Computed values

r²SCAN+rVV10 gives In8AlGaAs10 (Pm, monoclinic) (remark: doubtful: it includes the strain energy of another functional's geometry) a mixing enthalpy with respect to R3m In4GaAs5 and R3m In4AlAs5 of 0.474 meV atom⁻¹.